[r²SCAN] Sc2NiPt2 (space group Immm): absolute value of the nuclear quadrupole coupling constant of nickel = 18.3 MHz, highest pure quadrupole resonance frequency of nickel = 9.19 MHz
[r²SCAN] Y3NiRh2 (space group P-3m1, no. 164): bulk modulus = 105 GPa